Calculated properties

| compound | space group | functional | Voigt–Reuss–Hill shear modulus [GPa] | aggregate Young's modulus Y (VRH) [GPa] | elastic stiffness constant C11 [GPa] | elastic stiffness constant C12 [GPa] | elastic stiffness constant C13 [GPa] | elastic stiffness constant C33 [GPa] |
|---|---|---|---|---|---|---|---|---|
| Nb4B2SnP | P-6m2, No. 187 | SevenNet-l3i5 (machine-learned potential) | 66.40 | 174.1 | 213.8 | 89.02 | 134.2 | 276.9 |